At the DFT-PBEsol level, WGeSi (100) in I4mm (t_film = 4.9 Å) shows a surface energy per unit area of 2.42 J/m².